{"compound": "HF pathway for Si–O cleavage of the SiO_xN_y model cluster Si(OH)3-OSi(NH2)3 in water", "system": "with 3 extra explicit water molecules and 1 M etchant, via an associative route", "method": "ωB97M-V/SMD//B3LYP-D4", "remark": "this method missed its lab check; the change with temperature is unreliable", "Gibbs energy barrier at 80 °C (largest rise from the reactants or any minimum reached first) [kJ/mol]": 42.6, "log10 of the Eyring rate per bond in s⁻¹ (80 °C, 1 mol/L of etchant)": 6.6}